| crystal | space group | case | observed | method | remark | result |
|---|---|---|---|---|---|---|
| cristobalite-type germanium(IV) oxide | P41212 | - | - | PBEsol | - | average electron effective mass 0.45 m₀ |
| Al1 Co1 Mn1 Ta1 | F-43m | +1.6% biaxial strain in the (110) plane | - | HSE03 | - | calculated energy band gap 1.08 eV |
| ScNiGa | P-62m | - | - | SevenNet-l3i5 (machine-learned potential) | - | C44 34.35 GPa; isotropic Poisson ratio (VRH) 0.414; aggregate compressional wave velocity VP 4.628 km s⁻¹; transverse elastic wave velocity in the polycrystal 1.773 km s⁻¹; elastic Debye temperature θD 238.6 K |
| Ir1 Mn3 | Pm-3m | - | - | SevenNet-0 (machine-learned potential) | doubtful: the cell is unstable against strain in DFT | aggregate compressional wave velocity VP 6.371 km s⁻¹; transverse elastic wave velocity in the polycrystal 2.815 km s⁻¹; elastic Debye temperature θD 413.3 K |
| Ge1 S1 Sn1 Te1 | Pm | +1.5% uniaxial strain along [010] | - | TPSS | - | calculated Eg (direct) 0.694 eV |
| Al2 As5 B1 Ga2 | R3m | -3.6% uniaxial strain along [0001], other dimensions held | - | r2SCAN | - | E(ε) − E(0) 15.95 meV per atom; longitudinal stress in uniaxial tension (+) or compression (−) -6.891 GPa |
| nickel hexathiohypodiphosphate | C2/m | - | - | r2SCAN+rVV10 | - | V/N 18.5 Å3/atom |
| Ga4 S7 Sn1 | Pc | - | band gap = 3.1 eV (monoclinic) | revM06 | - | calculated energy band gap 4.92 eV |
| Al1 Fe1 H6 K1 | P312 | - | - | HSE06 | - | ΔHf -0.20 eV per atom |
| Nb2Pt3S6Se4 | P3m1 | - | - | PBEsol+DMFT | - | maximum long-time d-shell magnetic moment in the paramagnetic phase 0.256 μB; maximum instantaneous local moment of a d shell 1.709 μB; quasiparticle mass renormalisation 1.156 |
| Np2 Te5 | P42/nmc | +1.5% uniaxial strain along [110] | - | mBEEF | - | calculated energy band gap 0.00 eV |
| Ni3 W4 | P6/mmm | - | - | PBEsol | - | calculated energy band gap 0.00 eV |
| Ca3Fe2O4Cl2 | I4/mmm | - | - | PBEsol+DMFT | - | maximum long-time d-shell magnetic moment in the paramagnetic phase 3.771 μB; maximum instantaneous local moment of a d shell 3.813 μB |
| Co1 Pd1 Si4 | P4/mmm | - | - | PET-OMat-S (machine-learned potential) | - | lowest zone-center optical phonon frequency (negative if imaginary) 128.1 1/cm |
| Fe1 Pd6 Sb1 | P4/mmm | - | - | LDA | doubtful: it includes the strain energy of another functional's geometry | ΔHf -0.20 eV per atom |
| Cd3 Pd4 | R-3 | - | - | PET-OMAD-S (machine-learned potential) | without LO-TO splitting | highest optical phonon frequency at Γ 186 1/cm |
| silver aluminium diselenide | P42/m | - | - | PBEsol | - | C33 46.08 GPa; C44 1.90 GPa; isotropic Poisson ratio (VRH) 0.308; aggregate compressional wave velocity VP 2.026 km s⁻¹; transverse elastic wave velocity in the polycrystal 1.068 km s⁻¹; elastic Debye temperature θD 117.0 K |
| Bi1 Ga1 Na1 | C2/m | - | - | r2SCAN | - | lattice parameter a 10.61 Å; unit cell dimension b 4.488 Å; cell parameter along the c axis 7.399 Å; volumetric mass density 5.761 g/cm³; β (conventional cell) 99.10 ° |
| Au3 Ta2 | I4/mmm | +2% uniaxial strain along [100] | - | PBEsol | - | electronic density of states near the Fermi level (within about 0.2 eV) 0.613 states/eV per atom; longitudinal stress in uniaxial tension (+) or compression (−) 3.881 GPa |
| Ag1 Al1 Co1 Ta1 | F-43m | on the lattice of TaRuAgAl | - | r2SCAN | - | magnetization M 0.18 μB/atom |
| Ca1 Mn2 Te4 Tl2 | C2/m | - | - | r2SCAN | - | largest local spin magnetic moment μ_spin 4.264 μB |
| K1 Na1 Rb1 Sb1 | P63mc | - | - | SOGGA | - | B0 15 GPa |
| C5 Hf1 Ta2 Ti1 V1 | Pm | +2.4% biaxial strain in the (001) plane | - | MACE-MPA-0 (machine-learned potential) | - | E(ε) − E(0) 21.86 meV per atom; mean biaxial stress (tension positive) 13.02 GPa |
| Cd1 Fe5 | Cmmm | on the lattice of Fe5Zn | - | PBEsol | - | electronic density of states near the Fermi level (within about 0.2 eV) 0.841 states/eV per atom; spin polarization near EF -10.77 %; largest local spin magnetic moment μ_spin 2.282 μB |